Crystal	Symmetry	Theory	Energy relative to the anatase structure [meV/atom]
titanium dioxide	No. 62	r2SCAN	75.08